DFT results

trigonal TiMoN2 (titanium molybdenum nitride) (P3m1, no. 156), neutral N vacancy (site 1 of 4), 32 atoms per supercell, pure elements as reference / GGA-PBE (remark: doubtful: it includes the strain energy of another functional's geometry) / E_form: 3.29 eV
B6P (R-3m), neutral O interstitial, 28-atom cell, P-rich / SevenNet-l3i5+D3(BJ) (machine-learned potential) / E_form: -1.74 eV
trigonal HfZr2S6 (hafnium zirconium sulfide) (P-3m1, no. 164), neutral O interstitial defect, 36 atoms per supercell, pure elements as reference / rev-vdW-DF2 / E_form: -1.37 eV
trigonal WMoSe2Te2 (P3m1, no. 156), neutral Mo-on-Se antisite defect (next to 3 Mo), 24 atoms per supercell, pure elements as reference / GGA-PBE (remark: doubtful: it includes the strain energy of another functional's geometry) / E_form: 4.74 eV
monoclinic CsSrGa4H4 (cesium strontium gallium hydride) (P2/m, no. 10), neutral H vacancy (site 2 of 2), 40 atoms per supercell, pure elements as reference / AM05 (remark: doubtful: it includes the strain energy of another functional's geometry) / E_form: 0.66 eV
galena (PbS), neutral Pb vacancy, Pb-rich limit, 32-atom supercell / SevenNet-l3i5 (machine-learned potential) / E_form: 1.70 eV
TaNb2W4Al (P4/mmm), neutral Ta-on-W antisite, 32-atom cell, from the pure elements / GGA-PBE / E_form: -0.18 eV
hexagonal WMo3Te8 (tungsten molybdenum telluride) (P-6m2, no. 187), neutral Te vacancy (site 4 of 4), 36 atoms per supercell, pure elements as reference / PET-OMat-S (machine-learned potential) (remark: doubtful: it includes the strain energy of another functional's geometry) / E_form: 2.07 eV
orthorhombic BiSbTe3 (Pmc2_1, no. 26), neutral Bi vacancy (site 2 of 2), 40 atoms per supercell, pure elements as reference / PBE+D3(BJ) / E_form: 1.86 eV
orthorhombic intermetallic NbWAl6 (Cmmm, no. 65), neutral Al vacancy (site 3 of 3), 32 atoms per supercell, pure elements as reference / r²SCAN / E_form: 0.57 eV
D023 ZrAl3, neutral Zr vacancy, Al-rich limit, 40-atom supercell / LDA (remark: doubtful: it includes the strain energy of another functional's geometry) / E_form: 0.88 eV
orthorhombic Li2SiO3 (Cmc2_1, no. 36), neutral Li-on-Si antisite defect, 48 atoms per supercell, pure elements as reference / r²SCAN / E_form: 10.33 eV
rutile-type SiO2, neutral Si vacancy, O-rich limit, 24-atom supercell / SevenNet-l3i5 (machine-learned potential) / E_form: 6.42 eV
tetragonal CsAuCl3 perovskite, neutral Cl-on-Au antisite defect (4-fold site), 30 atoms per supercell, pure elements as reference / SevenNet-0 (machine-learned potential) / E_form: 1.45 eV
monoclinic Y2Sc3InN6 (yttrium scandium indium nitride) (Cm, no. 8), neutral Y vacancy (site 1 of 2), 24 atoms per supercell, pure elements as reference / PET-OMat-S (machine-learned potential) / E_form: 8.32 eV
In2NAs (R3m), neutral In vacancy (3-fold site), 52-atom cell, from the pure elements / SevenNet-l3i5 (machine-learned potential) / E_form: 2.00 eV
HfTi2VO8 (Cmmm), neutral O vacancy (next to 2 Ti and 1 V), 24-atom cell, from the pure elements / MS2 (remark: doubtful: it includes the strain energy of another functional's geometry) / E_form: 4.13 eV
TiPdGe (P31m), neutral C interstitial, 27-atom cell, from the pure elements / GGA-PBEsol / E_form: 1.55 eV
Nb2CAs MAX phase, neutral H interstitial defect, 32 atoms per supercell, pure elements as reference / r²SCAN / E_form: 1.44 eV
hexagonal NbMoSe4 (niobium molybdenum selenide) (P-6m2, no. 187), neutral Mo vacancy, 24 atoms per supercell, pure elements as reference / r2SCAN+rVV10 (remark: doubtful: it includes the strain energy of another functional's geometry) / E_form: 5.45 eV
tetragonal Sr2GaTaO6 (strontium gallium tantalum oxide) (I4/m, no. 87), neutral O vacancy (4-fold site), 30 atoms per supercell, pure elements as reference / GGA-PBEsol / E_form: 5.47 eV
rhombohedral intermetallic ReRu (R-3m, no. 166), neutral Re vacancy, Re-rich limit, 32-atom supercell / SevenNet-0 (machine-learned potential) / E_form: 2.73 eV
trigonal Sn3S2Se (P-3m1, no. 164), neutral native Se interstitial, 24 atoms per supercell, pure elements as reference / GGA-PBE (remark: doubtful: it includes the strain energy of another functional's geometry) / E_form: 3.54 eV
trigonal InAl2P2As (P3m1, no. 156), neutral As-on-Al antisite defect (next to 3 As and 1 P), 54 atoms per supercell, pure elements as reference / r²SCAN (remark: doubtful) / E_form: 2.77 eV
tetragonal TaRuN (tantalum ruthenium nitride) (P4/nmm, no. 129), neutral Ru vacancy, 24 atoms per supercell, pure elements as reference / GGA-PBE / E_form: 0.51 eV
zinc-blende GaN (F-43m), neutral N interstitial, 32-atom cell, N-rich / SevenNet-0 (machine-learned potential) / E_form: 3.44 eV
monoclinic Ge3SiO8 (C2/m, no. 12), neutral Ge-on-Si antisite defect, 48 atoms per supercell, pure elements as reference / PBE+D3(BJ) (remark: doubtful: it includes the strain energy of another functional's geometry) / E_form: 3.55 eV
monoclinic NbAs2 (niobium arsenide) (C2/m, no. 12), neutral As-on-Nb antisite defect, As-rich limit, 36-atom supercell / GGA-PBE (remark: doubtful) / E_form: 2.24 eV
tetragonal Hf3Ge2 (hafnium germanide) (P4/mbm, no. 127), neutral Ge vacancy, Hf-rich limit, 30-atom supercell / MACE-MPA-0 (machine-learned potential) / E_form: 1.17 eV
In2Ga4N3As3 (P3m1), neutral Ga vacancy (site 4 of 4), 36-atom cell, from the pure elements / WC (remark: doubtful: it includes the strain energy of another functional's geometry) / E_form: 2.26 eV
tetragonal Ga4AlAs5 (gallium aluminum arsenide) (I-4, no. 82), neutral Al vacancy, 40 atoms per supercell, pure elements as reference / GGA-PBEsol (remark: doubtful) / E_form: 3.42 eV
trigonal Ba3ZrTi2O9 (barium zirconium titanium oxide) (P-3m1, no. 164), neutral O vacancy (next to 2 Ti), 30 atoms per supercell, pure elements as reference / MACE-MPA-0 (machine-learned potential) / E_form: 4.95 eV